Computed values

1. C8H17N5O5Zn in C2: r2SCAN+rVV10 electrons per atom (filled shells, N 2p) 3.4, band centre from the valence band top (filled shells, N 2p) -4.22 eV, electrons per atom (filled shells, H 1s) 0.6, band centre from the valence band top (filled shells, H 1s) -5.46 eV
2. Ba2CuGa in R3m: r2SCAN+rVV10 electrons per atom (filled shells, Ga 4p) 3.2, band centre from the Fermi level (filled shells, Ga 4p) -1.54 eV
3. C6H5FeO5S in C2/c: r2SCAN+rVV10 electrons per atom (filled shells, O 2p) 4.4, band centre from the valence band top (filled shells, O 2p) -5.68 eV, electrons per atom (filled shells, S 3p) 4.1, band centre from the valence band top (filled shells, S 3p) -3.16 eV
4. Cs2RbTl3I6 in C2/m: r2SCAN+rVV10 electrons per atom (filled shells, Cs 5p) 6.0, band centre from the valence band top (filled shells, Cs 5p) -7.37 eV, electrons per atom (filled shells, Rb 4p) 6.0, band centre from the valence band top (filled shells, Rb 4p) -9.98 eV, electrons per atom (filled shells, Tl 6s) 2.0, band centre from the valence band top (filled shells, Tl 6s) -3.62 eV
5. Ba2SrAs2 in P2_1/c: r2SCAN+rVV10 electrons per atom (filled shells, Ba 5p) 6.0, band centre from the valence band top (filled shells, Ba 5p) -13.17 eV, electrons per atom (filled shells, As 4s) 1.8, band centre from the valence band top (filled shells, As 4s) -8.76 eV, electrons per atom (filled shells, As 4p) 5.0, band centre from the valence band top (filled shells, As 4p) -0.75 eV
6. Co2PdGa3 in P4/mmm: r2SCAN electrons per atom (filled shells, Ga 4p) 2.3, band centre from the Fermi level (filled shells, Ga 4p) -4.56 eV
7. CsTeS2 in P2/c: r2SCAN+rVV10 electrons per atom (filled shells, Cs 5p) 6.0, band centre from the valence band top (filled shells, Cs 5p) -8.66 eV, electrons per atom (filled shells, Te 5s) 1.8, band centre from the valence band top (filled shells, Te 5s) -11.97 eV, electrons per atom (filled shells, Te 5p) 3.5, electrons per atom (filled shells, S 3p) 4.7
8. C9H10N4O2S in P-1: r2SCAN+rVV10 electrons per atom (filled shells, C 2p) 2.5, band centre from the valence band top (filled shells, C 2p) -5.45 eV, electrons per atom (filled shells, H 1s) 0.6, band centre from the valence band top (filled shells, H 1s) -5.67 eV, electrons per atom (filled shells, O 2p) 4.6, band centre from the valence band top (filled shells, O 2p) -3.03 eV
9. Ni2AuAl in P4/mmm: r2SCAN electrons per atom (filled shells, Ni 3d) 9.0, band centre from the Fermi level (filled shells, Ni 3d) -1.73 eV, electrons per atom (filled shells, Au 5d) 9.7, band centre from the Fermi level (filled shells, Au 5d) -4.76 eV, electrons per atom (filled shells, Al 3p) 2.5, band centre from the Fermi level (filled shells, Al 3p) -4.41 eV
10. Nb3Ga2N in P4_132: r2SCAN electrons per atom (filled shells, Nb 4d) 4.0, band centre from the Fermi level (filled shells, Nb 4d) -2.91 eV, electrons per atom (filled shells, Ga 4s) 0.9, band centre from the Fermi level (filled shells, Ga 4s) -7.96 eV, electrons per atom (filled shells, Ga 4p) 2.2, band centre from the Fermi level (filled shells, Ga 4p) -3.91 eV
11. Cu2MnO5 in C2/m: r2SCAN+U electrons per atom (filled shells, Cu 3d) 9.2, band centre from the valence band top (filled shells, Cu 3d) -3.59 eV, electrons per atom (filled shells, Mn 3d) 4.8, band centre from the valence band top (filled shells, Mn 3d) -4.97 eV, electrons per atom (filled shells, O 2p) 4.9, band centre from the valence band top (filled shells, O 2p) -3.60 eV
12. W2Ga2Al7 in C2/m: r2SCAN electrons per atom (filled shells, Al 3p) 2.0, band centre from the Fermi level (filled shells, Al 3p) -4.41 eV
13. In4Sn4Bi3 in P-1: r2SCAN+rVV10 electrons per atom (filled shells, In 5s) 1.3, band centre from the Fermi level (filled shells, In 5s) -4.99 eV, electrons per atom (filled shells, In 5p) 1.8, band centre from the Fermi level (filled shells, In 5p) -3.68 eV, electrons per atom (filled shells, Sn 5s) 1.5, band centre from the Fermi level (filled shells, Sn 5s) -6.84 eV
14. C7H4Ag2O6S in P-1: r2SCAN+rVV10 electrons per atom (filled shells, O 2p) 4.8, band centre from the valence band top (filled shells, O 2p) -4.38 eV, electrons per atom (filled shells, S 3p) 1.4, band centre from the valence band top (filled shells, S 3p) -7.58 eV
15. Pr2Mo4O15 in P-1: r2SCAN electrons per atom (filled shells, Pr 5d) 1.1, band centre from the valence band top (filled shells, Pr 5d) -2.68 eV, electrons per atom (filled shells, Mo 4d) 3.4, band centre from the valence band top (filled shells, Mo 4d) -3.56 eV, electrons per atom (filled shells, O 2p) 4.7, band centre from the valence band top (filled shells, O 2p) -1.86 eV
16. V4Mo3Sn in P4/mmm: r2SCAN electrons per atom (filled shells, Sn 5p) 3.1, band centre from the Fermi level (filled shells, Sn 5p) -3.81 eV
17. Ag3In2(AsO4)3 in C2/c: r2SCAN electrons per atom (filled shells, As 4s) 0.6, band centre from the valence band top (filled shells, As 4s) -9.91 eV, electrons per atom (filled shells, As 4p) 1.2, band centre from the valence band top (filled shells, As 4p) -6.17 eV, electrons per atom (filled shells, O 2p) 5.0, band centre from the valence band top (filled shells, O 2p) -4.04 eV
18. Ba2HfVS6 in Fm-3m: r2SCAN electrons per atom (filled shells, Ba 5p) 6.0, band centre from the Fermi level (filled shells, Ba 5p) -12.62 eV, electrons per atom (filled shells, Hf 5d) 2.9, electrons per atom (filled shells, V 3d) 3.6, band centre from the Fermi level (filled shells, V 3d) -2.73 eV, electrons per atom (filled shells, S 3p) 4.9
19. Au8InSi2 in C2/m: r2SCAN electrons per atom (filled shells, Si 3p) 3.1, band centre from the Fermi level (filled shells, Si 3p) -4.82 eV
20. TaMnGa in Imma: r2SCAN electrons per atom (filled shells, Ta 5d) 4.1, band centre from the Fermi level (filled shells, Ta 5d) -2.07 eV, electrons per atom (filled shells, Mn 3d) 5.6, band centre from the Fermi level (filled shells, Mn 3d) -3.05 eV, electrons per atom (filled shells, Ga 4s) 1.1, band centre from the Fermi level (filled shells, Ga 4s) -7.83 eV
21. C18H20Cu2I2N2O4S2 in P-1: r2SCAN+rVV10 electrons per atom (filled shells, I 5p) 5.5, band centre from the valence band top (filled shells, I 5p) -2.70 eV
22. AgPd(CO3)2 in P-1: r2SCAN electrons per atom (filled shells, O 2p) 4.7, band centre from the valence band top (filled shells, O 2p) -4.80 eV
23. La2MgFe2 in Cmmm: r2SCAN electrons per atom (filled shells, La 5d) 2.6, band centre from the Fermi level (filled shells, La 5d) -1.66 eV, electrons per atom (filled shells, La 4f) 0.2, band centre from the Fermi level (filled shells, La 4f) -1.11 eV, electrons per atom (filled shells, Fe 3d) 6.7, band centre from the Fermi level (filled shells, Fe 3d) -2.56 eV
24. indium tellurate in Pnnm: r2SCAN electrons per atom (filled shells, Te 5p) 1.2, band centre from the valence band top (filled shells, Te 5p) -4.88 eV, electrons per atom (filled shells, O 2p) 4.9, band centre from the valence band top (filled shells, O 2p) -2.09 eV
25. AlC4N2H4Br3 in C2/c: r2SCAN+rVV10 electrons per atom (filled shells, H 1s) 0.7, band centre from the valence band top (filled shells, H 1s) -6.02 eV, electrons per atom (filled shells, Br 4p) 5.5, band centre from the valence band top (filled shells, Br 4p) -1.02 eV
26. BaCuF5 in C2/m: r2SCAN electrons per atom (filled shells, Ba 5p) 6.0, band centre from the valence band top (filled shells, Ba 5p) -8.93 eV, electrons per atom (filled shells, Cu 3d) 8.7, band centre from the valence band top (filled shells, Cu 3d) -3.46 eV, electrons per atom (filled shells, F 2p) 5.7, band centre from the valence band top (filled shells, F 2p) -2.05 eV
27. Ce4B2N5 in C2/m: r2SCAN electrons per atom (filled shells, N 2p) 3.9, band centre from the Fermi level (filled shells, N 2p) -3.92 eV
28. Sc6CP3 in P2_1/c: r2SCAN electrons per atom (filled shells, Sc 3d) 1.9, band centre from the Fermi level (filled shells, Sc 3d) -2.23 eV, electrons per atom (filled shells, C 2p) 3.5, band centre from the Fermi level (filled shells, C 2p) -2.62 eV, electrons per atom (filled shells, P 3p) 4.1, band centre from the Fermi level (filled shells, P 3p) -3.49 eV
29. Dy2Ni2In in Cmmm: r2SCAN electrons per atom (filled shells, Dy 5d) 2.2, band centre from the Fermi level (filled shells, Dy 5d) -2.31 eV, electrons per atom (filled shells, Ni 3d) 8.9, band centre from the Fermi level (filled shells, Ni 3d) -1.92 eV, electrons per atom (filled shells, In 5s) 1.2, band centre from the Fermi level (filled shells, In 5s) -5.73 eV
30. Cs2KInSb2 in Ibam: r2SCAN+rVV10 electrons per atom (filled shells, Cs 5p) 6.0, band centre from the valence band top (filled shells, Cs 5p) -9.60 eV, electrons per atom (filled shells, K 3p) 6.0, band centre from the valence band top (filled shells, K 3p) -14.63 eV, electrons per atom (filled shells, In 5s) 1.2, band centre from the valence band top (filled shells, In 5s) -5.14 eV
31. EuZnSn in Pnma: r2SCAN electrons per atom (filled shells, Eu 5d) 1.8, band centre from the Fermi level (filled shells, Eu 5d) -3.04 eV, electrons per atom (filled shells, Eu 4f) 6.9, band centre from the Fermi level (filled shells, Eu 4f) -0.40 eV, electrons per atom (filled shells, Zn 3d) 10, band centre from the Fermi level (filled shells, Zn 3d) -7.75 eV
32. LaCoAg in C2/m: r2SCAN electrons per atom (filled shells, La 5d) 2.4, band centre from the Fermi level (filled shells, La 5d) -2.05 eV, electrons per atom (filled shells, La 4f) 0.2, band centre from the Fermi level (filled shells, La 4f) -1.69 eV, electrons per atom (filled shells, Co 3d) 7.9, band centre from the Fermi level (filled shells, Co 3d) -1.96 eV